First-principles data

A complex of silicon at the hafnium position and titanium at the hafnium position (Si(Hf)–Ti(Hf)) in HfO₂ (Pca2₁, No. 29) (lowest-energy configuration for each charge state) was studied in HSE06 hybrid DFT (remark: the spin is unsure; not checked against measurements), where its relaxation volume for q = -2, E_F at the VBM equals 3.7 Å³, its Ω_rel for q = -2 with E_F at the conduction-band minimum equals 0.9 Å³, its change in formation energy per unit tensile biaxial strain in the (001) plane for charge state -2 with the Fermi level at the valence band maximum equals -80 meV/% and its strain derivative of the defect formation energy under uniaxial tension along [100], charge state -2, Fermi level at the VBM equals 17 meV/%. an O vacancy in amorphous In-Ga-Zn oxide (In:Ga:Zn = 3:1:1) (168-atom sample no. 7) was studied in HISS (remark: a learned potential made the glass; not checked against measurements; corrected for the glass's own relaxation), where its percolation barrier for migration, referenced to the deepest site, charge +2 equals 1.29 eV. An unsupported 1.12-nm-thick nanosheet with (111) faces, made of OsAl (Pm3̄m, No. 221) (13 atomic planes, top and bottom surfaces terminated by aluminum) was studied in PBEsol on rescaled r²SCAN geometries (remark: not checked against measurements), where its energy ΔE above the bulk crystal at T = 0 K with Al metal as the reservoir for atoms in excess of stoichiometry equals 0.337 eV/atom and its excess energy per unit nominal surface area at 0 K with metallic aluminum as the reference for surplus atoms equals 2.26 J/m². An O atom (bonded to H and C, and to Zn of the surface; accepting an H bond from O, donating an H bond to O) of intact adsorbed acetylacetone (enol) on hydroxylated wurtzite ZnO(0001) (5.6 bridging OH/nm²) (θ = 0.92 nm⁻²) was studied in r²SCAN ΔSCF on r²SCAN+rVV10 geometries (remark: not checked against measurements; the slab has an unscreened polarization field; at best metastable, as a reacted form is lower; a bond of the surface opens), where its oxygen 1s core-level binding-energy shift relative to O bonded to H and C in gaseous Hacac equals -3.16 eV, its initial-state part of the O 1s shift (relative to O bonded to H and C in gaseous Hacac) equals -1.56 eV and its final-state (screening) part of the O 1s shift (relative to O bonded to H and C in gaseous Hacac) equals -1.60 eV. Palladium at the titanium position (Pd(Ti)) in RuTi (Pm3̄m, No. 221) (Δμ_i ≤ 0 and vacancy E_f ≥ 0 as the only bounds on the rich limits, no limits from other compounds) was studied in r2SCAN meta-GGA (remark: not checked against measurements; may not be converged with the cell's size), where its dissolution energy of Pd from bulk Pd (Ru-rich) equals 0.75 eV and its dissolution energy of Pd from bulk Pd (Ti-rich) equals 2.44 eV. the protonolysis reaction SiBr₄(g) + CH₃SH(g) → SiBr₃SCH₃(g) + HBr(g) was studied in PBE0-D3(BJ)//ωB97X-D3(BJ), where its heat of reaction ΔH at 298 K equals 11.3 kJ/mol. the ligand-exchange pathway from Ni(CH₂CHCH₂)₂ + GeH₄ to NiH(CH₂CHCH₂) + GeH₃CH₂CHCH₂ in the gas phase was studied in CCSD(T)//ωB97X-D3(BJ) (remark: not checked against measurements; a large T1 diagnostic), where its heat of reaction ΔH at 298 K equals 166.2 kJ/mol. A complex of scandium at the gallium position and a gallium vacancy (Sc(Ga)–V(Ga)) in alpha-GaN (charge 0, spin 3/2, about Cs symmetry, nucleus: Ga with 4 N at 1.92 to 1.95 Å, 1.92 Å from the atom with the most spin, mean of 2 alike) was studied in HSE06 hybrid DFT, where its ⁶⁹Ga nuclear quadrupole coupling eQV_zz/h equals 10.2 MHz, its η_EFG equals 0.21, its atomic spin population (Voronoi partitioning) equals -0.005 electrons, its s-orbital spin population in the atom's PAW sphere equals -0.006 electrons, its p-orbital spin population in the atom's PAW sphere equals -0.011 electrons and its atomic d spin population ρ_d (PAW sphere) equals 0.009 electrons. Within harmonic transition-state theory on RPBE//rev-vdW-DF2, the reaction AlH3(N(CH3)3)* → AlH2(N(CH3)3)* + H* on Al-terminated Al3Ta(110) precovered with 7.2 Br per nm² (surface cell area 1.4 nm²) (remark: the layer has a lower arrangement that the search missed; the surface itself rearranges; may include a further rebuilding of the surface; may be too fast, as any rise to the separated fragments isn't counted) is found to have a log10 of the reactive sticking coefficient at 300 °C, neglecting site blocking by the layer of -16.9. Within r2SCAN meta-GGA, a freestanding [010]-oriented nanowire, 0.79 nm in diameter, of Ru₂Si (Pnma, No. 62) (15 atoms/cell, cell formula Ru₁₀Si₅, 300 K, I ∥ wire axis) (remark: not checked against measurements; magnetic here, unlike the bulk, perhaps spuriously; functionals differ widely on its moments) is found to have a ballistic conductance of 2.75 G₀, an area-normalized ballistic conductance of 0.437 ×10¹⁵ S/m², a specific ballistic conductance (G/A) divided by its bulk value of 0.580, a conductivity relative to bulk at the same constant relaxation time of 0.426 and a relative contribution of the majority spin channel to the total ballistic conductance of 50 %. Within TASK on r²SCAN geometries, Sb-doped MgZnO₂ (Pmc2₁), 6.25% Sb_Mg, 1.3×10²¹ cm⁻³ (ordered alloy host, neutral periodic dopants, undoped r2SCAN lattice kept, Wyckoff site symmetry m, no SOC) (remark: the same calculation in HSE06 missed its lab check; another form is close in energy, and other methods may prefer it) is found to have a rigid-band electron optical mass along [100] of the dopant-free host at the same carrier concentration of 0.502 m₀, a conductivity effective mass along b for the undoped host with rigid bands filled to the same electron concentration of 0.531 m₀ and a rigid-band optical mass m*_opt along c of the undoped crystal at matched electron density of 0.513 m₀. Within LAK on r²SCAN geometries, a Ga atom (bonded to 5 O at 1.87 to 2.05 Å) in amorphous Ga-Zn-O with Ga:Zn = 5:1 (defect-free, melt-quenched sample 3) (remark: such values missed their lab check; a learned potential made the glass) is found to have a NQCC C_Q for Ga-71 of 22.8 MHz. A titanium vacancy (V(Ti)) in rutile TiO₂ (N↑ − N↓ equivalent to 1 μB at q = -1 and 0 μB at q = -2, higher-lying local minimum at q = -2) was studied in r²SCAN + one-dimensional multiphonon theory with HSE06 coupling (remark: one charge is never the lowest (negative U); depends on the cell's size; the host also self-traps holes; from an extrapolated curve; near or past the s-wave limit, so it only shows fast capture; such values missed their lab check badly, and real capture can be far faster), where its hole trapping cross-section at 300 K, direct multiphonon mechanism, trap charge -2 before capture equals 6.5e-15 cm². Interstitial H paired with Mn substituting for Mo in Mo (Im3̄m, No. 229) (3.62 Å pair in a 108-site cell, 1 host atom common to both first shells, H–Mo coordination number 4) was studied in r2SCAN meta-GGA (remark: the functionals find different magnetic states; this functional magnetizes the host in some of these cells, perhaps spuriously), where its local magnetic moment on Mn equals 3.46 Bohr magnetons and its local magnetic moment on H equals 0.00 Bohr magnetons. gaseous CuF(hfac) (name: fluoro(hexafluoroacetylacetonato)copper) was studied in ωB97M-V//ωB97X-D3(BJ), where its proportion of Cu 3d character in the extra electron's orbital in the optimised anion structure equals 68 %, its proportion of Cu 4s character in the extra electron's orbital in the optimised anion structure equals 14 %, its proportion of O 2p character in the extra electron's orbital in the optimised anion structure equals 8 %, its proportion of F 2p character in the extra electron's orbital in the optimised anion structure equals 6 % and its root-mean-square radius of the excess electron's orbital at the optimized anion geometry equals 1.3 Å. Ca2Pt2Cd (Immm) was studied in GGA-PBEsol, where its a-axis lattice constant equals 4.4335 Å, its unit cell dimension b equals 5.795 Å and its lattice parameter c equals 8.4614 Å. A complex of fluorine at the oxygen position and yttrium at the zirconium position (F(O)–Y(Zr)) in baddeleyite (ZrO₂) (charge +1, spin 1/2, on the O site with 3 Zr at a mean 2.09 Å, about C1 symmetry, nucleus: Zr with 7 O at 2.06 to 2.27 Å, 4.3 Å from the atom with the most spin) was studied in r²SCAN on HSE06 geometries (remark: the isotropic part lacks core polarization; in a test radical the isotropic part was over 25% off the all-electron value), where its ⁹¹Zr anisotropic hyperfine coupling constant b (A∥ = a + 2b) equals -0.53 MHz. Within rev-vdW-DF2//r²SCAN+rVV10, the etch step *Ta + *OH + HCl(g) → *Ta-Cl + H2O(g) (HCl turning OH into H2O) on amorphous Ta₂O₅ (4.7 OH/nm²) (1.27 nm² surface cell) (remark: not checked against measurements; a barrierless path may exist; a higher saddle may lie on the way; one patch of a glass that a learned potential made; the saddle covers only a later part of the step; the saddle covers only part of the step; the surface is metastable, as it has a lower form) is found to have a barrier for the reverse step, starting from the adsorbed products of 0.06 eV. Within r²SCAN with HSE06 band edges, a platinum interstitial (Ptᵢ) in Pb₂ZrTiO₆ (R3m, No. 160) (remark: a lower state may be missing; a further charge may be stable) is found to have a minimum stable charge state of 0.00 e. Within r2SCAN meta-GGA, an ordered alloy with gold at a site fraction x = 1/16 on the tungsten sublattice of W (Im3̄m, No. 229) (charge-neutral W₁₅Au cell with Pm-3m symmetry) is found to have an average cell edge a reduced to the host unit cell of 3.174 Å. the reaction CH2CHNCCH2* → CH2CNCCH2* + H* on Co/Si-terminated CoSi2(110) was studied in harmonic transition-state theory on rev-vdW-DF2 (remark: this method missed its lab check on barriers), where its log10(k_rev/s⁻¹) at 300 °C, per site at unit coverages equals 7.5 and its log10 of the probability of reaction per surface impingement from the gas at 300 °C equals 0.0. Within harmonic transition-state theory on rev-vdW-DF2, the reaction SiH3N(CH3)2* → N(CH3)2* + SiH3* on Si-terminated C54-TiSi2(111) precovered with 3.9 (Cp) per nm² (surface cell area 1.82 nm²) (remark: this method missed its lab check on clean surfaces' barriers; the layer has a lower arrangement that the search missed; the surface itself rearranges; the layer rearranges into a higher form than its reference, and a lower one may exist; getting through the layer probably has a higher barrier; may be too fast, as any rise to the separated fragments isn't counted) is found to have a log10 of the reactive sticking coefficient at 300 °C, neglecting site blocking by the layer of -12.5. A metal with a share of the trapped electrons at an O vacancy holding one H (charge -1; with two electrons trapped on metals) in amorphous Ga-Zn oxide (Ga:Zn = 1:1) was studied in LAK on r²SCAN geometries (remark: such values missed their lab check; a learned potential made the glass; some sites include a lasting rearrangement of the glass), where its ⁷¹Ga nuclear quadrupole coupling constant C_Q (mean absolute value, 29 sites with Ga in that position) equals 26.2 MHz, its lowest gallium-71 quadrupolar coupling magnitude C_Q across 29 sites where the atom is gallium equals 13.4 MHz, its highest gallium-71 quadrupolar coupling magnitude C_Q across 29 sites where the atom is gallium equals 51.8 MHz, its 1σ spread in the absolute ⁷¹Ga quadrupole coupling constant C_Q across 29 sites where the atom is Ga equals 8.1 MHz, its mean absolute ⁷¹Ga quadrupolar coupling constant C_Q for the 6 GaO_2H_1 sites equals 27.0 MHz and its mean magnitude of the ⁷¹Ga quadrupole coupling constant C_Q over the 21 sites bonded to 3 O equals 26.2 MHz. Within r²SCAN molecular dynamics, the recoil ejection of CuS from the surface of initially bare Cu(111), then modified (added S: 1.5 per nm²) (kick along the outward normal to the group CuS as a whole with ligands that it shared with its neighbours, which has 9 Cu-Cu and 2 S-Cu bonds to the surface and whose Cu lies 1.60 Å below the highest atom, 0.66 nm² cell at 0 K, one trajectory after a recoil of 9.019 eV) is found to have a local moment μ(CuS) (within atomic spheres, t = 13.61 fs) of 0.00 Bohr magnetons, a local moment μ(CuS) (within atomic spheres, t = 26.54 fs) of 0.00 Bohr magnetons, a local moment μ(CuS) (within atomic spheres, t = 39.99 fs) of 0.00 Bohr magnetons, a local moment μ(CuS) (within atomic spheres, t = 57.45 fs) of 0.00 Bohr magnetons, a local moment μ(CuS) (within atomic spheres, t = 74.33 fs) of 0.00 Bohr magnetons and a local moment μ(CuS) (within atomic spheres, t = 95.02 fs) of 0.38 Bohr magnetons. Within RPBE//rev-vdW-DF2, cod adsorbed on Al/Cu-terminated η2-CuAl(001) (axes b < c < a) (cod: 1,5-cyclooctadiene) (remark: the same calculation in rev-vdW-DF2 missed its lab check) is found to have a surface binding energy of the adsorbate, E_b (negative if bound) of -0.26 eV and an E_f (vs. CH₄(g), H₂(g)) of 9.03 eV. the reaction NH3* → NH2* + H* on Ir(211) precovered with 1.6 hfac per nm² (1.82 nm² cell, hfac: hexafluoroacetylacetonate) was studied in harmonic transition-state theory on rev-vdW-DF2 (remark: this method missed its lab check on clean surfaces' barriers; any barrier to entering the layer is left out), where its log10 of the reactive sticking coefficient at 300 °C, neglecting site blocking by the layer equals 0.0. An N vacancy (charge +3; 4.1 Å into the Al0.25Ga0.75N from the interface at the N face (000-1) of GaN; nearest its centre are Al at 2.4 Å, Ga at 2.4 Å and Ga at 2.4 Å) in a stack of epitaxial Al₀.₂₅Ga₀.₇₅N constrained to the in-plane lattice of its GaN(0001) substrate was studied in PBEsol on HSE06 geometries (remark: atoms' shifts narrowly missed their lab check; one small model of the interface; the alloy is an ordered stand-in), where its initial-state N 1s chemical shift caused by the defect, mean over 3 atoms at d = 3.2 Å from the defect's centre, the 3rd highest of 3 groups there equals 1.19 eV, its initial-state N 1s core-level binding-energy shift from the defect, 2-atom mean at 3.2 Å from the defect's centre, sort ranked 2nd highest in value of 3 there equals 1.33 eV, its initial-state N 1s binding-energy shift caused by the defect (mean over 2 atoms 3.2 Å from the defect's centre, the highest in value of 3 sorts there) equals 1.41 eV and its defect-induced initial-state N 1s binding-energy shift averaged over 2 atoms 3.3 Å from the defect center equals 1.33 eV. an adsorbed Ni monomer on Ta(110) stretched biaxially by 1.5% was studied in GGA-PBEsol (remark: not checked against measurements), where its lowest hopping diffusion barrier equals 0.531 eV. a (100) superlattice of anatase TiO2 and HfO2 (2 and 2 cation planes in turn, stress-free, space group Pmna, the ideal anatase cell's axes) was studied in PBEsol on r²SCAN+rVV10 geometries (remark: not checked against measurements; functionals give different space groups), where its average a-axis dynamical effective charge of oxygen equals -2.95 e, its mean O BEC along b equals -2.83 e and its average Born effective charge of O along the c axis equals -2.63 e. CH3OH adsorbed on Si/Ti-terminated Ti5Si3(0001) was studied in detailed balance with unit sticking on r²SCAN+rVV10//rev-vdW-DF2 (remark: the same calculation in rev-vdW-DF2 missed its lab check on binding energies; run without spin, with rev-vdW-DF2's change with spin added; the program warned about an electronic state), where its desorption rate constant at 200 °C, log10(k/s⁻¹) equals 4.2, its desorption rate constant at 300 °C, log10(k/s⁻¹) equals 6.2 and its desorption rate constant at 400 °C, log10(k/s⁻¹) equals 7.6. the reaction Si3H8* → SiH3SiH2SiH2* + H* on Ni/Si-terminated NiSi(111) precovered with 0.6 iPr-dad per nm² (1.54 nm² cell, iPr-dad: 1,4-diisopropyl-1,4-diazabutadiene) was studied in harmonic transition-state theory on optB88-vdW//rev-vdW-DF2 (remark: the same calculation in rev-vdW-DF2 missed its lab check on clean surfaces' barriers; getting through the layer probably has a higher barrier; no saddle, as the path falls straight to the products), where its log10(k_rev/s⁻¹) at 300 °C, per site at unit coverages equals 2.3 and its log10 of the reactive sticking coefficient at 300 °C, neglecting site blocking by the layer equals 0.0. Within r2SCAN meta-GGA, Ru (Fm3̄m, No. 225) (shear plane (110), shear direction [11̄0], remaining stresses zero) is found to have an E_strain at shear strain γ = 1.4% of 1.1 meV per atom, an E_strain at shear strain γ = 3.5% of 6.5 meV per atom, an E_strain at shear strain γ = 7% of 26.6 meV per atom and an E_strain at shear strain γ = 10.5% of 61.9 meV per atom.